Simulation summary

Formula  System  Method  Remark  Nuclear quadrupole coupling constant C_Q of ¹⁷O [MHz]
amorphous InGaZnO4 with a low mass density of 5.53 g cm⁻³  O atom (bonded to 1 In and 2 Ga; to 1 In and 3 Ga without the defect; 2.89 Å from the defect) at interstitial H (charge +1; as a hydroxyl; nearest metals Zn at 2.5 Å, Ga at 2.7 Å, In at 2.8 Å, Zn at 2.9 Å and Zn at 3.0 Å)  HSE06 on r²SCAN geometries  such values missed their lab check; a learned potential made the glass  4.24